First-principles data

Crystal, Space group, System, Functional, Remark, Result
Heusler Ru₂VGa, -, p-type carriers, r²SCAN + SOC, "The undoped crystal's own electrons and holes change the coefficient by 10 μV/K or more up to 10²¹ per cm³ at 300 K, up to 10²¹ at 600 K and up to 10²¹ at 900 K, and the second set's often at heavier doping and lower temperature too. Those values hang on the overlap, and on giving electrons and holes the same relaxation time. HSE06 gives these bands no gap", Seebeck coefficient S at room temperature and doping concentration 1e+18 cm⁻³ 1 μV/K; Seebeck coefficient S at room temperature and doping concentration 1e+19 cm⁻³ 1 μV/K; Seebeck coefficient S at room temperature and doping concentration 1e+20 cm⁻³ 1 μV/K; Seebeck coefficient S at room temperature and doping concentration 1e+21 cm⁻³ 5 μV/K
orthorhombic ScInS₃, "Cmc2₁, no. 36", -, r²SCAN and r²SCAN+rVV10, signs depend on the cell's orientation, electro-optic coefficient r33 4.01 pm/V; electro-optic coefficient r23 -2.34 pm/V; electro-optic coefficient r51 -1.82 pm/V; electro-optic coefficient r13 -1.25 pm/V; electro-optic coefficient r42 -1.23 pm/V
monoclinic CaNi(SO₄)₂, "C2/m, no. 12", -, r²SCAN+U, -, distance between the nearest sulfur and oxygen atoms 1.45 Å; distance between the nearest nickel and oxygen atoms 2.00 Å; distance between the nearest calcium and oxygen atoms 2.37 Å
tetragonal yttrium digermanate, -, -, r²SCAN, -, largest linear electro-optic coefficient 0.03 pm/V; maximum electro-optic figure of merit n³r 0.21 pm/V; largest n³r divided by the dielectric constant along the field 0.02 pm/V
hexagonal W₃Se₂S₄, "P-6m2, no. 187", -, r²SCAN and r²SCAN+rVV10, signs depend on the cell's orientation, ionic contribution to the clamped EO tensor element r22 0.00 pm/V
orthorhombic ScAsS₃, "Pnma, no. 62", -, r²SCAN + SOC, "The undoped crystal's own electrons and holes change the coefficient by 10 μV/K or more up to 10¹⁸ per cm³ at 900 K, and the second set's often at heavier doping and lower temperature too. Those values hang on the gap, and on giving electrons and holes the same relaxation time. r2SCAN usually makes a gap too narrow. HSE06 gives these bands a gap of 1.58 eV", intrinsic carrier concentration ni at T = 600 K 8.2e+15 cm⁻³; intrinsic carrier concentration ni at T = 900 K 4.3e+17 cm⁻³
double perovskite Ba₂YSbO₆, "Fm-3m, no. 225", mobile electrons, HSE06 + SOC, -, Seebeck coefficient S at room temperature and doping concentration 1e+18 cm⁻³ -375 μV/K; Seebeck coefficient S at room temperature and doping concentration 1e+19 cm⁻³ -188 μV/K; Seebeck coefficient S at room temperature and doping concentration 1e+20 cm⁻³ -58 μV/K; Seebeck coefficient S at room temperature and doping concentration 1e+21 cm⁻³ -37 μV/K
Co3(C2O4)(SeO3)2, C2/m, at 300 K, r²SCAN+U, -, median mean free path of heat carriers 24 nm; median group velocity of heat-carrying phonons 2.8 km s⁻¹; median heat-carrier lifetime 7.6 ps